Computed values

isolated Hf adatom at the B-type step (triangular microfacet) on Ru(0001) | transition-state theory on PBEsol (remark: the same calculation in r2SCAN+rVV10 missed its lab check on barriers; the search for paths was incomplete; a saddle lies slightly off the traced path) | rate constant k(25 °C) per path for descent of the step by hopping: 1.2e-06 s⁻¹ | rate constant k(100 °C) per path for descent of the step by hopping: 0.0054 s⁻¹ | rate constant k(250 °C) per path for descent of the step by hopping: 79 s⁻¹ | rate constant k(400 °C) per path for descent of the step by hopping: 16000 s⁻¹
isolated Cu adatom at the B-type step (triangular microfacet) on Re(0001) | transition-state theory on r²SCAN+rVV10 (remark: this method missed its lab check on barriers) | rate constant k(25 °C) per path for descent of the step by hopping: 3.9e+06 s⁻¹ | rate constant k(100 °C) per path for descent of the step by hopping: 5.4e+07 s⁻¹ | rate constant k(250 °C) per path for descent of the step by hopping: 1.1e+09 s⁻¹ | rate constant k(400 °C) per path for descent of the step by hopping: 5.6e+09 s⁻¹
isolated Ni adatom at the B-type step (triangular microfacet) on Al(111) | transition-state theory on r²SCAN+rVV10 (remark: this method missed its lab check on barriers; the adatom is metastable, as it's lower once it enters or rearranges the surface) | rate constant k(25 °C) per path for descent of the step by hopping: 2500 s⁻¹ | rate constant k(100 °C) per path for descent of the step by hopping: 170000 s⁻¹ | rate constant k(250 °C) per path for descent of the step by hopping: 2.1e+07 s⁻¹ | rate constant k(400 °C) per path for descent of the step by hopping: 3e+08 s⁻¹
a single Au adatom at an A step (with a square microfacet) of Pd(111) | transition-state theory on r²SCAN+rVV10 with PBEsol's prefactor (remark: this method missed its lab check on barriers; the slab's magnetism may be an artefact) | rate constant k(25 °C) per path for descent of the step by hopping: 41000 s⁻¹ | rate constant k(100 °C) per path for descent of the step by hopping: 1.3e+06 s⁻¹ | rate constant k(250 °C) per path for descent of the step by hopping: 6.9e+07 s⁻¹ | rate constant k(400 °C) per path for descent of the step by hopping: 6.2e+08 s⁻¹
a single Rh adatom at a close-packed step of Nb(110) | transition-state theory on PBEsol (remark: the same calculation in r2SCAN+rVV10 missed its lab check on barriers) | rate constant k(25 °C) per path for descent of the step by hopping: 2.7e-11 s⁻¹ | rate constant k(100 °C) per path for descent of the step by hopping: 1e-06 s⁻¹ | rate constant k(250 °C) per path for descent of the step by hopping: 0.17 s⁻¹ | rate constant k(400 °C) per path for descent of the step by hopping: 130 s⁻¹